Calculated properties

Within DFT (r2SCAN), Cu2ScO4 in C2/c (at 300 K) is found to have a third-order force as a percentage of the second-order force for classical thermal displacements of 16, a percentage of the inverse lifetime of heat-carrying phonons due to four-phonon collisions of 3 and a coherences' conductivity κC as a percentage of total lattice thermal conductivity of 3. Within r2SCAN and r2SCAN+rVV10, ordered Mg0.25Hg0.75Te in Pmn21 is found to have a highest LO frequency of the IR-active modes of 259 1/cm. Within DFT (r2SCAN), Hf2S (hafnium sulfide) in P63/mmc (at 600 K) (remark: metallic, and in good metals electrons carry most of the heat; by r2SCAN, their part is 17 W/(m K) at 300 K; the lattice part leaves out scattering by electrons, so may be too high) is found to have a κ_lat of 18 W m⁻¹ K⁻¹, an isotopically pure lattice thermal conductivity of 19 W m⁻¹ K⁻¹, a phonon thermal conductivity for a grain size of 100 nm of 12 W m⁻¹ K⁻¹, a thermal diffusivity due to phonons of 8.6 mm²/s, an isochoric heat capacity per unit volume of 2.10 MJ/(m³ K) and an anharmonic phonon linewidth as a percentage of phonon frequency (weighted by heat capacity) of 0.54. Within DFT (r2SCAN), Sc5SeS4 in R-3m is found to have a highest phonon energy ħω_max of 42 meV. CsAgH2 (cesium silver hydride) in I-42d was studied in DFT (r2SCAN), where its Cs-projected mean phonon frequency equals 59 1/cm, its Ag-projected mean phonon frequency equals 84 1/cm and its H-projected mean phonon frequency equals 671 1/cm. HLiNd2O3 in Immm was studied in DFT (r2SCAN), where its Li-projected mean phonon frequency equals 481 1/cm, its Nd-projected mean phonon frequency equals 143 1/cm, its O-projected mean phonon frequency equals 362 1/cm and its H-projected mean phonon frequency equals 1066 1/cm. Ca2MgAs2 (calcium magnesium arsenide) in Cmc21 (at 300 K) was studied in r2SCAN+rVV10, where its third-order force as a percentage of the second-order force for classical thermal displacements equals 17, its percentage of the inverse lifetime of heat-carrying phonons due to four-phonon collisions equals 5 and its coherences' conductivity κC as a percentage of total lattice thermal conductivity equals 5. Within DFT (r2SCAN), hcp Hf in P63/mmc is found to have an rms Fermi velocity of 0.51 ×10⁶ m/s, a logarithmic moment ωln of the Eliashberg function of 11 meV, a root-mean-square phonon energy ħω_2 weighted by electron–phonon coupling of 12 meV, an electron-phonon coupling constant λ times mean square phonon energy of 60 meV², a median phonon energy weighted by α²F(ω)/ω of 11 meV and a highest phonon energy ħω_max of 20 meV. Within r2SCAN+U and HSE06, CaO7Si2V in C2 is found to have an elastic tensor component C44 of 86.5 GPa, an elastic tensor component C55 of 103 GPa, an elastic tensor component C66 of 72.0 GPa, an elastic tensor component C15 of -8.1 GPa, an elastic tensor component C25 of 34.8 GPa and an elastic tensor component C35 of 13.8 GPa. Within r2SCAN and r2SCAN+rVV10, pharmacolite (CaHAsO4·2H2O) (remark: signs depend on the cell's orientation) is found to have an electro-optic tensor element r11 of 0.27 pm/V, an electro-optic tensor element r23 of -0.25 pm/V, an electro-optic tensor element r21 of -0.18 pm/V and an electro-optic tensor element r53 of 0.06 pm/V. Within r2SCAN+U, ZnCoPdO4 (zinc cobalt palladium oxide) in Imma (at 300 K) is found to have a lattice thermal conductivity along the a axis within a single 100 nm grain of 8.5 W m⁻¹ K⁻¹, a lattice thermal conductivity along the b axis within a single 100 nm grain of 13 W m⁻¹ K⁻¹ and a c-axis lattice thermal conductivity of a single 100 nm grain of 8.3 W m⁻¹ K⁻¹. Ba4TiSb4 (barium titanium antimonide) in P42/nmc was studied in r2SCAN+rVV10, where its mean Ba on-site force constant equals 50 N/m, its mean Ti on-site force constant equals 165 N/m and its mean Sb on-site force constant equals 76 N/m.